First-principles data

S interstitial at the asymmetric 70° (10 -6 -4 1)/(8 -6 -2 -9) grain boundary in hcp Ru (site ranked 55 of 76 by stability with a machine-learned interatomic potential (1 = most stable), 0.99 solute atoms/nm²) was studied in GGA-PBEsol (remark: not checked against measurements), where its energy change on moving the solute from its most stable site in bulk Ru to this site (negative if bound) equals -0.87 eV.